Computed values

Formula	Space group	System	Functional	Minimum Rh–Se interatomic distance in charge state -1 [angstrom]	Rhodium displacement from the lattice site in the -1 charge state [angstrom]
tetragonal ordered Mg$_{0.5}$Zn$_{0.5}$Se	P$\bar{4}$m2, tetragonal	substitutional Rh on the Mg site (RhMg), alloy with an ordered atomic arrangement	HSE	2.50	0.28